compound  method  remark  result
diffusion of silicon along the Σ5 (310)[001] symmetrical tilt grain boundary in body-centered cubic molybdenum  RPBE  the same calculation in r2SCAN missed its lab check  activation enthalpy of diffusion in the [001] direction, including any defect formation enthalpy 1.99 eV; activation enthalpy of diffusion in the [1-30] direction, including any defect formation enthalpy 1.99 eV; activation energy in the easiest direction minus the bulk value -1.79 eV; Ea,gb(min) − Ea,bulk + ΔE_seg -2.32 eV
zinc grain boundary diffusion in fcc copper at the Σ9 (221)[1-10] symmetric tilt GB  DFT (r2SCAN)  this method missed its lab check  activation enthalpy of diffusion in the [1-10] direction, including any defect formation enthalpy 0.94 eV; activation enthalpy of diffusion in the [11-4] direction, including any defect formation enthalpy 0.97 eV; activation energy in the easiest direction minus the bulk value -0.97 eV; Ea,gb(min) − Ea,bulk + ΔE_seg -1.02 eV